Simulation summary

Q: What does r²SCAN give for LaSc2Ni9 in R-3m?
A: The E_form is -0.37 eV/atom.

Task: estimate the r2SCAN+U result for Mn2FeF8 in I-42m.
Answer: average Bader volume of Mn 8.4 Å³, average Bader volume of Fe 7.7 Å³ and average Bader volume of F 12.4 Å³

Task: estimate the r²SCAN result for MnRh4Ge2 in R-3m.
Answer: EFG tensor eigenvalue Vzz for Mn 0.16 ×10²¹ V/m², quadrupole asymmetry parameter for manganese 0.00, Mn quadrupolar coupling magnitude 1.29 MHz, highest ν_NQR(Mn) 0.388 MHz, EFG tensor eigenvalue Vzz for Ge 0.97 ×10²¹ V/m² and quadrupole asymmetry parameter for germanium 0.00

Task: estimate the r²SCAN result for Zr3TaC2N2 in R-3m.
Answer: first-neighbor distance r(Ta–C) 2.25 Å, first-neighbor distance r(Zr–N) 2.28 Å and first-neighbor distance r(Zr–C) 2.30 Å

Q: What does r2SCAN+rVV10 shifted to the HSE06 gap give for Cs2Cu2CdBr6 in C2/m?
A: The zero-frequency electronic refractive index is 1.97, the high-frequency dielectric constant ε∞ is 3.89, the refractive index at a wavelength of 589 nm is 2.17, the birefringence Δn at long wavelengths is 0.085, the birefringence at 589 nm is 0.206 and the photon energy at which the direct absorption coefficient reaches 1 μm⁻¹ is 2.00 eV.

Task: estimate the r²SCAN result for Mg3IrPd2Sn3 in P-62m.
Answer: 450 nm reflectance 45 %, 550 nm reflectance 56 %, 633 nm reflectance 58 % and 650 nm reflectance 58 %

Q: What does r²SCAN give for TiTaVIr in Pmmm?
A: The intraband plasma frequency is 3.60 eV, the r.m.s. Fermi speed is 3.79 ×10⁵ m/s, the ρ0λ product is 16.4 ×10⁻¹⁶ Ω m², the minimum unscreened plasma frequency is 3.41 eV, the ωp,max is 3.77 eV and the resistivity–mean free path product along the best axis is 15.2 ×10⁻¹⁶ Ω m².

Task: estimate the r2SCAN+rVV10 result for LiInGaI3 in P21/m.
Answer: average Li Bader charge 0.89 e, average In Bader charge 0.64 e, average Ga Bader charge 0.54 e and average I Bader charge -0.69 e